Calculated properties

KZr30Ge8N10Te4 in P2/m was studied in DFT (r2SCAN), where its enthalpy of formation equals -1.29 eV/atom.

SrRu2Al2B in P4/mmm was studied in DFT (r2SCAN), where its net spin moment equals 0.00 μB/atom.